Crystal  System  Functional  Remark  Result
bare C54-phase TiSi<sub>2</sub>(001)  MoO2Cl2 adsorbed on a full inhibitor layer of aniline (bound by aniline → C6H6N* + H*; 4.5 per nm²), less one molecule per cell,, 1.57 nm² supercell, gas pressure 10 Pa  transition-state theory on optB88-vdW//r2SCAN+rVV10  not checked against measurements; the slab has a lower form; with estimated vibrations  log10 of the equilibrium fractional coverage by the intact molecule, ignoring reactions (400 °C) -6.5
bare W(110) surface  bis(ethylcyclopentadienyl)ruthenium adsorbed on a full inhibitor layer of trimethoxy(propyl)silane (bound by Si(nPr)(OMe)3 → SiC5H13O2* + CH2O* + ½ H2; 2.0 per nm²), 1.48 nm² supercell, gas pressure 10 Pa  transition-state theory on optB88-vdW//r2SCAN+rVV10  not checked against measurements; with estimated vibrations  log10 of the equilibrium fractional coverage by the intact molecule, ignoring reactions (250 °C) -2.7
amorphous Si<sub>3</sub>N<sub>4</sub> surface with 4.3 NH<sub>2</sub> nm⁻² and 4.3 NH nm⁻²  RuO4 adsorbed on a full inhibitor layer of 2,2,6,6-tetramethyl-3,5-heptanedione (enol) (bound by Hthd + NH2* → C11H19O2* + NH3; 1.7 per nm²), 1.16 nm² supercell, gas pressure 10 Pa  transition-state theory on rev-vdW-DF2//r2SCAN+rVV10  not checked against measurements; its electronic state is in doubt; one patch of a glass that a learned potential made; the slab has a lower form; with estimated vibrations  log10 of the equilibrium fractional coverage by the intact molecule, ignoring reactions (250 °C) -7.4
OH-terminated amorphous SiO<sub>2</sub> (4.1 OH nm⁻²)  bis(ethylcyclopentadienyl)ruthenium adsorbed on a full inhibitor layer of methanesulfonic acid (bound by MeSO3H + OH* → CH3SO3* + H2O; 3.4 per nm²), less one molecule per cell,, 1.45 nm² supercell, gas pressure 10 Pa  transition-state theory on rev-vdW-DF2//r2SCAN+rVV10  not checked against measurements; one patch of a glass that a learned potential made; the slab has a lower form; with estimated vibrations  log10 of the equilibrium fractional coverage by the intact molecule, ignoring reactions (250 °C) -7.6
OH-terminated amorphous HfO<sub>2</sub> (6.7 OH nm⁻²)  MoO2Cl2 adsorbed on a full inhibitor layer of 3-hexyne (bound by hexyne + H* → C6H11*; 2.5 per nm²), 1.19 nm² supercell, gas pressure 10 Pa  transition-state theory on optB88-vdW//r2SCAN+rVV10  not checked against measurements; one patch of a glass that a learned potential made; with estimated vibrations  log10 of the equilibrium fractional coverage by the intact molecule, ignoring reactions (400 °C) -9.6
amorphous Al2O3 with 7.2 OH per nm², carrying the product of MoCl5 → MoCl4* + Cl* (with one of the surface's O pulled off it and onto the Mo in the product's settled form, so that the unit has no bond to the surface)  H2 adsorbed, 1.11 nm² cell, gas at 10 Pa  transition-state theory on optB88-vdW//r2SCAN+rVV10  not checked against measurements; one patch of a glass that a learned potential made; the precursor's own reaction is doubtful; the slab has a lower form  log10 of the equilibrium fractional coverage by the intact molecule, ignoring reactions (250 °C) -6.8
bare TiN(100) surface  WCl5 adsorbed on a full inhibitor layer of acetylacetone (enol) (bound by Hacac → C5H7O2* + ½ H2; 3.4 per nm²), less one molecule per cell,, 1.78 nm² supercell, gas pressure 10 Pa  transition-state theory on r2SCAN+rVV10  not checked against measurements; with estimated vibrations  log10 of the equilibrium fractional coverage by the intact molecule, ignoring reactions (400 °C) 0.0
bare Ru(0001)  (1-ethyl-1,4-cyclohexadiene)(ethylbenzene)ruthenium adsorbed on a full inhibitor layer of butanal (bound by butanal → C4H7O* + ½ H2; 3.8 per nm²), less one molecule per cell,, 1.57 nm² cell, gas at 10 Pa  transition-state theory on optB88-vdW//r2SCAN+rVV10  not checked against measurements; with estimated vibrations  log10 of the equilibrium fractional coverage by the intact molecule, ignoring reactions (250 °C) -5.4